monoclinic InGa₇Al₂As₁₀ [Pm, No. 6] by PBE → mean distance from In to its 4 nearest neighbours 2.616 Å, mean distance from Ga to its 4 nearest neighbours 2.496 Å
Mg [R-3m], (10-11) surface, 11.0 Å film by LDA (VWN) (remark: doubtful: it includes the strain energy of another functional's geometry) → surface energy 0.68 J/m² [experiment: Mg (P63/mmc): mean surface energy 0.79 J/m²]
monoclinic HfZrS₄ [P2/m, No. 10], sheet, 1-layer by PET-OMat-S+D3(BJ) (machine-learned potential) → cleavage energy 0.41 J/m²
trigonal BeZnO₂ [P3m1, No. 156] by LDA → calculated widest gap near the Fermi level 2.121 eV, calculated gap between filled and empty levels 2.121 eV
trigonal AlBN₂ [P3m1, No. 156], B_Al×, cell size N_atoms = 36 by PBEsol → calculated widest gap near the Fermi level 4.107 eV, calculated gap between filled and empty levels 4.107 eV
(11-20) trigonal Hg₂ZnS₂Se surface [P3m1, No. 156], d_slab = 6.2 Å by HSE06+D4 → calculated smallest direct gap 1.975 eV
rhombohedral GaSbSe₂Te [R3m, No. 160], sheet, layer count 3 by PBE+D3(BJ) → cleavage energy 0.40 J/m²
rhombohedral K₄ZnPAs [R3m, No. 160], Va_Zn×, pure-element reservoirs, 28-atom supercell by SevenNet-l3i5 (machine-learned potential) → defect formation energy 1.23 eV
Mg2Zn2SiGeO8 [Imm2] by PBE → mean electron mass 0.29 electron masses
monoclinic As₄S₃Se₃ [Cm, No. 8] by LDA (remark: doubtful) → hole mass (harmonic mean over directions) 0.622 m_e
Al2AsN [Cm], (010) surface, 3.6 Å film by MACE-MPA-0 (machine-learned potential) → surface energy 0.42 J/m²
(11-20) trigonal CdZnTe₂ surface [P3m1, No. 156], d_slab = 8.8 Å by PBE0@PBE → calculated smallest direct gap 3.196 eV
L12 ScIr3 [Pm-3m], (111) surface, 11.2 Å film by PBE (remark: doubtful: it includes the strain energy of another functional's geometry) → surface energy 1.97 J/m²
InGaSSe [R3m], sheet, 1 layer by PBE+D3(BJ) (remark: doubtful) → ionization potential 6.38 eV
rock-salt TaC [Fm-3m, No. 225], Va_Ta×, 32-atom cell, Ta-rich growth conditions by PET-OMat-S (machine-learned potential) → defect formation energy 3.54 eV
tetragonal LiAl [I4₁/amd, No. 141], Ga_Li, -0.75% (001) epitaxial strain, dopant fraction 1/16 by PET-OMat-S (machine-learned potential) → substitution energy 0.72 eV